Computed values

PBEsol gives Al₃As₂Sb [I-4m2, tetragonal] a m_h* (harmonic average over directions) of 0.206 m_e, a polycrystalline shear modulus in the Voigt-Reuss-Hill approximation of 35.24 GPa, a Young's modulus (Voigt–Reuss–Hill average) of 89.54 GPa, an elastic modulus C11 of 119.5 GPa and an elastic modulus C12 of 27.41 GPa. r2SCAN gives Sr2YSbO6 [C2/m] (remark: doubtful) a m_h* (harmonic average over directions) of 2.264 m_e.